Calculated properties

SnV₃ (P4/mmm) | BEEF-vdW | formation energy: -0.02 eV/atom; vs observed: SnV3 (cubic, Pm-3n): formation enthalpy = -66.9 kJ/mol (298 K)